DFT results

- neutral C atom interacting with a neutral Kr atom in vacuum, lowest electronic state found, positive if the Kr end is positive: scalar-relativistic r2SCAN dipole moment (0.125 Å apart) 0.36 D, dipole moment (0.15 Å apart) 0.16 D, dipole moment (0.2 Å apart) -3.92 D, dipole moment (0.25 Å apart) -3.21 D, dipole moment (0.3 Å apart) -0.95 D, dipole moment (0.35 Å apart) -0.40 D
- neutral Zr atom interacting with a neutral Pt atom in vacuum, lowest electronic state found, positive if the Pt end is positive: scalar-relativistic r2SCAN dipole moment (0.35 Å apart) -1.20 D, dipole moment (0.4 Å apart) -5.48 D, dipole moment (0.45 Å apart) -2.56 D, dipole moment (0.5 Å apart) -1.90 D, dipole moment (0.6 Å apart) -3.54 D, dipole moment (0.7 Å apart) -5.15 D
- gaseous Ir(Me-amd)(CO)2, name: dicarbonyl(N,N'-dimethylacetamidinato)iridium: ωB97M-V without VV10//ωB97X-D3(BJ) dipole moment 4.81 D
- gaseous P(SiH3)3: PBE0-D3(BJ) dipole moment 0.43 D, HOMO energy -7.49 eV, calculated HOMO-LUMO gap 7.06 eV, zero-point energy 201.8 kJ/mol, standard entropy at 298 K 388 J/(mol K), harmonic wavenumber of the strongest infrared band 876 cm-1
- gaseous IrH2(hfac)(CO), hfac: hexafluoroacetylacetonate: ωB97X-D3(BJ) dipole moment 0.38 D
- gaseous Al(CH3CH(CH3)O)(HCOO)(CH3): ωB97X-D3(BJ) dipole moment 2.13 D
- neutral Be atom interacting with a neutral Y atom in vacuum, lowest electronic state found, positive if the Y end is positive: scalar-relativistic r2SCAN dipole moment (0.1 Å apart) 0.75 D, dipole moment (0.125 Å apart) 0.70 D, dipole moment (0.15 Å apart) 0.67 D, dipole moment (0.2 Å apart) 0.69 D, dipole moment (0.25 Å apart) 0.76 D, dipole moment (0.3 Å apart) 0.03 D
- gaseous SiH3: PBE0-D3(BJ) dipole moment 0.01 D, HOMO energy -6.40 eV, calculated HOMO-LUMO gap 3.84 eV, zero-point energy 55.4 kJ/mol, standard entropy at 298 K 217 J/(mol K), harmonic wavenumber of the strongest infrared band 2235 cm-1
- gaseous GaMe2(NCO): PBE0-D3(BJ) dipole moment 3.91 D, HOMO energy -7.77 eV, calculated HOMO-LUMO gap 6.75 eV, zero-point energy 223.0 kJ/mol, standard entropy at 298 K 397 J/(mol K), harmonic wavenumber of the strongest infrared band 2346 cm-1
- gaseous Mn(MeCp)(CO), name: carbonyl(methylcyclopentadienyl)manganese: ωB97M-V without VV10//ωB97X-D3(BJ) dipole moment 1.55 D
- neutral S atom interacting with a neutral Te atom in vacuum, lowest electronic state found, positive if the Te end is positive: scalar-relativistic r2SCAN dipole moment (0.7 Å apart) -0.10 D, dipole moment (0.8 Å apart) 0.80 D, dipole moment (0.9 Å apart) 0.79 D, dipole moment (1 Å apart) 0.35 D, dipole moment (1.1 Å apart) -0.13 D, dipole moment (1.2 Å apart) -0.43 D
- gaseous ZnF, name: zinc monofluoride: ωB97M-V without VV10//ωB97X-D3(BJ) dipole moment 3.06 D
- gaseous Ti(vinyl)4, name: tetravinyltitanium: ωB97M-V without VV10//ωB97X-D3(BJ) dipole moment 0.22 D
- gaseous MoCl5(NMe3): PBE0-D3(BJ) dipole moment 5.37 D, HOMO energy -7.26 eV, calculated HOMO-LUMO gap 2.45 eV, zero-point energy 344.8 kJ/mol, standard entropy at 298 K 522 J/(mol K), harmonic wavenumber of the strongest infrared band 395 cm-1
- neutral Ne atom interacting with a neutral Rb atom in vacuum, lowest electronic state found, positive if the Rb end is positive: scalar-relativistic r2SCAN dipole moment (0.2 Å apart) 0.05 D, dipole moment (0.25 Å apart) -0.22 D, dipole moment (0.3 Å apart) 0.25 D, dipole moment (0.35 Å apart) 2.42 D, dipole moment (0.4 Å apart) 2.86 D, dipole moment (0.45 Å apart) 3.16 D
- gaseous AlCl3(NH3): PBE0-D3(BJ) dipole moment 6.13 D, HOMO energy -8.55 eV, calculated HOMO-LUMO gap 7.36 eV, zero-point energy 116.3 kJ/mol, standard entropy at 298 K 368 J/(mol K), harmonic wavenumber of the strongest infrared band 713 cm-1
- gaseous Cu(CO)2, name: dicarbonylcopper: ωB97M-V without VV10//ωB97X-D3(BJ) dipole moment 0.00 D
- gaseous SiH3(Me-amd), Me-amd: N,N'-dimethylacetamidinato: PBE0-D3(BJ) dipole moment 3.12 D, HOMO energy -6.31 eV, calculated HOMO-LUMO gap 5.96 eV, zero-point energy 412.2 kJ/mol, standard entropy at 298 K 409 J/(mol K), harmonic wavenumber of the strongest infrared band 1726 cm-1
- gaseous SiHF3: PBE0-D3(BJ) dipole moment 1.34 D, HOMO energy -11.26 eV, calculated HOMO-LUMO gap 11.25 eV, zero-point energy 47.0 kJ/mol, standard entropy at 298 K 278 J/(mol K)
- gaseous Ni(CH3N(CH2)CH2CH2N(CH3)CH3)Cl2: ωB97X-D3(BJ) (remark: spin-contaminated) dipole moment 8.56 D
- gaseous AlCl2(dmae), name: dichloro(2-dimethylaminoethoxo)aluminium: ωB97M-V without VV10//ωB97X-D3(BJ) dipole moment 6.77 D
- neutral Zr atom interacting with a neutral Pb atom in vacuum, lowest electronic state found, positive if the Pb end is positive: scalar-relativistic r2SCAN dipole moment (1.4 Å apart) -5.97 D, dipole moment (1.5 Å apart) -2.70 D, dipole moment (1.6 Å apart) -2.58 D, dipole moment (1.8 Å apart) -2.08 D, dipole moment (2 Å apart) -1.67 D, dipole moment (2.2 Å apart) -2.41 D
- gaseous GeMe3(OSiMe3), name: trimethyl(trimethylsiloxy)germane: ωB97M-V without VV10//ωB97X-D3(BJ) dipole moment 1.36 D
- gaseous TaI4, name: tantalum tetraiodide: ωB97M-V without VV10//ωB97X-D3(BJ) dipole moment 0.00 D
- gaseous Al2(C12H26N2O2)2(Me)2 (C12H26N2O2 has SMILES CN(C)CCN(CC(C)(C)[O-])CC(C)(C)[O-]), from the crystal with space group P21/c, 2 formula units per primitive cell: rev-vdW-DF2 dipole moment 0.00 D, mean Al-O bond length 1.848 Å, mean Al-C bond length 1.986 Å, mean Al-N bond length 2.293 Å
- gaseous GaH2(SiMe3): PBE0-D3(BJ) dipole moment 1.34 D, HOMO energy -6.84 eV, calculated HOMO-LUMO gap 5.02 eV, zero-point energy 325.2 kJ/mol, standard entropy at 298 K 415 J/(mol K), harmonic wavenumber of the strongest infrared band 1921 cm-1
- neutral Cd atom interacting with a neutral Re atom in vacuum, lowest electronic state found, positive if the Re end is positive: scalar-relativistic r2SCAN dipole moment (1.5 Å apart) 1.56 D, dipole moment (1.6 Å apart) 2.10 D, dipole moment (1.8 Å apart) 1.22 D, dipole moment (2 Å apart) 0.56 D, dipole moment (2.2 Å apart) 0.51 D, dipole moment (2.4 Å apart) 0.38 D
- gaseous SnH3Br, name: bromotrihydridotin: ωB97M-V without VV10//ωB97X-D3(BJ) dipole moment 2.27 D
- gaseous MoCp(CO)2(NO): PBE0-D3(BJ) dipole moment 3.78 D, HOMO energy -6.37 eV, calculated HOMO-LUMO gap 4.58 eV, zero-point energy 288.8 kJ/mol, standard entropy at 298 K 442 J/(mol K), harmonic wavenumber of the strongest infrared band 1830 cm-1
- gaseous ZnEt(iPr), name: ethyl(isopropyl)zinc: ωB97M-V without VV10//ωB97X-D3(BJ) dipole moment 0.30 D
- gaseous MoO2(CH3C(O)CHC(CH2)O)(acac), acac: acetylacetonate: ωB97X-D3(BJ) dipole moment 6.40 D
- gaseous Mn(CO)2, name: dicarbonylmanganese: ωB97M-V without VV10//ωB97X-D3(BJ) dipole moment 0.00 D